Computed values

| Compound | Symmetry | Method | Stiffness matrix element C44 [GPa] | VRH Poisson's ratio | Polycrystalline longitudinal elastic wave velocity v$_l$ [km s⁻¹] | Polycrystalline transverse sound velocity [km s⁻¹] | Elastic-constant Debye temperature T$_D$ [K] |
|---|---|---|---|---|---|---|---|
| K$_2$CdSiSe$_4$ | I$\bar{4}$2m | PET-OMAD-S (machine-learned potential) | 7.83 | 0.283 | 3.063 | 1.684 | 187.8 |
| Au$_2$GaAlO$_4$ | P$\bar{6}$m2 | GGA-PBEsol | 31.87 | 0.338 | 5.213 | 2.581 | 382.1 |
| LaSi2NbO8 | I-4 | PET-OMat-S+D3(BJ) (machine-learned potential) | 37.69 | 0.349 | 7.277 | 3.507 | 531.2 |
| Y2Pt3CuAl2 | P3m1 | PET-OMat-S (machine-learned potential) | 45.19 | 0.317 | 4.225 | 2.186 | 274.6 |